Simulation summary

| Crystal | Space group | Case | Method | Remark | Result |
|---|---|---|---|---|---|
| zinc-blende InSb | F-43m | substitutional scandium on the indium site | hybrid DFT (HSE06) | - | shortest Sc–Sb bond length, q = 0 2.83 Å; Sc dopant offset from the lattice site at q = 0 0.13 Å |
| AlHCl2 adsorbed on Al/Cu-terminated θ-CuAl2(101) | - | - | optB88-vdW//rev-vdW-DF2 | the same calculation in rev-vdW-DF2 missed its lab check on binding energies | adsorption free energy in the harmonic approximation at 200 °C and 10 Pa -0.15 eV; adsorption free energy in the harmonic approximation at 300 °C and 10 Pa 0.11 eV; adsorption free energy in the harmonic approximation at 400 °C and 10 Pa 0.36 eV |
| barium-doped Hf0.5Zr0.5O2 in the polar Pca2_1 phase, Ba on 6.25% of cation sites with compensating V_O on 3.12% of O sites | - | clamped to the polar phase's (001) plane at +2% biaxial strain, in its own lowest orientation, one quasi-random Hf15Zr15Ba2O62 cell | DFT-PBEsol | not checked against measurements | pseudocubic short-axis length 4.990 Å; middle pseudocubic lattice parameter 5.134 Å; length of the longest pseudocubic cell edge 5.392 Å |
| 3C-SiC | - | gold interstitial defect | hybrid DFT (HSE06) | a lower state may be missing; spin-orbit coupling matters here, and is left out; less sure for a partly filled d or f shell; the guest may have taken a host atom's site; this method missed its lab check | (2+/1+) level relative to the valence band maximum 0.59 eV; (2+/1+) level's depth below the conduction band minimum 1.64 eV |
| amorphous gallium zinc oxide with an atomic Ga:Zn ratio of 2:1 | - | Ga atom (bonded to 4 O; to 5 O without the defect; 3.43 Å from the defect) at interstitial H (charge +1; as a hydroxyl; nearest metals Ga at 2.5 Å, Ga at 2.6 Å, Ga at 2.7 Å, Zn at 2.9 Å and Ga at 2.9 Å) | DFT (r2SCAN) | not checked against measurements; a learned potential made the glass; includes a lasting rearrangement of the glass; without the cell's charged background, about 0.2 eV higher per unit of positive charge; with the core hole its sign may differ | Ga 1s binding energy shift in the initial-state approximation, relative to the Ga mean in the pristine film 0.30 eV; initial-state chemical shift of the Ga 1s XPS binding energy from the same atom's defect-free value 0.23 eV |
| gas-phase abstraction Ru(acac)2(CO)2 + CH3 → Ru(CH3C(O)CHC(CH2)O)(acac)(CO)2 + CH4 | - | acac: acetylacetonate | ωB97X-D3(BJ) | - | first reactant's reacting C–H bond length 1.10 Å; Mayer bond order of the reacting C-H bond in the first reactant 0.96; Hirshfeld partial charge on the Ru atom of the first reactant 0.45 e; Hirshfeld charge q(C) at the first reactant's reaction site -0.11 e |
| aminated monoclinic HfO2(001), with 3.8 bridging NH2 and 3.8 bridging OH per nm² | - | F atom (bonded to Si; one of 2 alike) of intact adsorbed SiF4, coverage 0.95 per nm² | r2SCAN ΔSCF on r2SCAN+rVV10 geometries | its lab check passed, but had no case like this; the surface is metastable, as it has a lower form | F 1s core-level binding energy (CLBE, from the surface's pre-adsorption vacuum level, aligned to one measured peak) 689.96 eV |
| Al3Ru2 | I4/mmm | freestanding [100]-oriented nanowire, 1.34 nm in diameter,, 32 atoms per repeat, as Al19Ru13 | DFT (r2SCAN) | magnetic here, unlike the bulk, perhaps spuriously; its moments gain little, and may vanish with more k-points; another spin state competes | highest atom-resolved magnetic moment 0.25 μB; minimum local magnetic moment (negative if antiparallel to the largest) -0.22 μB; net total of the atom-resolved magnetic moments (32-atom cell) 0.02 μB |